First-principles data

La5Ag (P4/mmm) by HSE06 hybrid DFT → density of electronic states g(E) within roughly 0.2 eV on either side of the Fermi level 1.365 states/eV per atom, VRH shear modulus G 13.24 GPa, polycrystalline Young's modulus (Hill) 33.87 GPa, c11 44.01 GPa, c12 15.49 GPa, c13 21.40 GPa
cadmium thioindate (No. 111) by r2SCAN meta-GGA → lowest optical phonon frequency at Γ (imaginary shown as negative) 60.12 1/cm, average ε∞ 5.381, orientationally averaged refractive index in the long-wavelength limit 2.320; vs lab value: CdIn2S4 (Fd-3m): electronic permittivity 6.5, refractive index 2.55
MgZn5S4Se2 (No. 156) by DFT (PBEsol) (remark: without LO-TO splitting) → highest Γ-point phonon frequency 368 1/cm
Ga2NAs (No. 156), (11-20) biaxial strain, ε = +1% by r2SCAN meta-GGA → unit-cell parameter a 3.617 Å, cell parameter along the c axis 12.01 Å, density 5.630 g/cm³, average distance from each atom to its closest neighbor 2.118 Å, shortest N–neighbor distance in the first coordination shell 1.948 Å, largest N–ligand distance in the first coordination shell 2.171 Å
Ba2HfOS3 (No. 71) by PBEsol+U → compression modulus 76 GPa
NaLi2BiBr6 (No. 148) by r²SCAN+D3(BJ)-ATM → mean atomic volume 28.3 Å3/atom
Ca2AuSb (No. 225) by HSE06 hybrid DFT → calculated Eg 0.36 eV
Nb4Rh4Sn3Sb (No. 215), +1% biaxial (111) strain at constant perpendicular cell length by TM → density of electronic states g(E) within roughly 0.4 eV on either side of the Fermi level 0.906 states/eV per atom
MgZnGeS4 (No. 82), +2.4% axial strain in the [110] direction by DFT (PBEsol) (remark: without LO-TO splitting) → highest Γ-point phonon frequency 379 1/cm
Sr2SnO2SeS (No. 8), +1% biaxial (100) strain at constant perpendicular cell length by r2SCAN meta-GGA → strain energy 1.797 meV atom⁻¹, avg. in-plane stress (+ = tension) 1.349 GPa
Pd3CuAu2In6 (R-3) by r2SCAN meta-GGA → density of electronic states g(E) within roughly 0.4 eV on either side of the Fermi level 0.400 states/eV per atom, highest Γ-point phonon frequency of the simulation cell 201.9 1/cm, mixing energy relative to PdAuIn2 and PdCuIn2 in the P-3m1 structure 8.253 meV atom⁻¹
LiSb3O4F2 (No. 38) by PBEsol+D3 (remark: doubtful) → electron effective mass 0.46 m_e
lanthanum lutetium oxide (No. 187) by r2SCAN meta-GGA → lowest optical phonon frequency at Γ (imaginary shown as negative) 80.51 1/cm, average ε∞ 3.439, orientationally averaged refractive index in the long-wavelength limit 1.855, birefringence Δn (ne − no) 0.240
silver aluminum diselenide (No. 156), -1.5% axial strain in the [1-100] direction by HSE06 hybrid DFT → calculated Eg 1.83 eV; vs lab value: unstrained AgAlSe2 (chalcopyrite, I-42d): band gap 2.55 eV
Y4Hf3ZrPb4 (No. 12) by HSE06 hybrid DFT → enthalpy of formation -0.44 eV/atom
magnesium metagermanate ilmenite by MACE-MPA-0 (machine-learned potential) → enthalpy of formation -2.29 eV/atom; vs lab value: MgGeO3 (phase not stated): formation enthalpy -1208.3 kJ/mol, or -2.5046 eV/atom (298 K)